Computed values

SnSTe, 2D sheet by r²SCAN -> D(E) averaged from about 0.2 eV below to about 0.2 eV above EF 0.360 states/eV per atom
molybdenum disulfide, 2D sheet by PBE -> mean nearest-neighbour (NN) spacing 2.414 Å, height difference Δz between the highest and lowest atoms 3.125 Å, unit-cell edge length a 3.186 Å, average nearest-neighbor distance at the 3-coordinate S site 2.414 Å
cubic Sn₃SiGe₄ (P-43m) by LDA (remark: doubtful) -> D(E) averaged from about 0.2 eV below to about 0.2 eV above EF 0.017 states/eV per atom
orthorhombic Pb₂SnTiO₆ (lead tin titanium oxide) (Pmm2), strained +2.25% in shear between [100] and [001] by PBE -> electron effective mass 0.82 m₀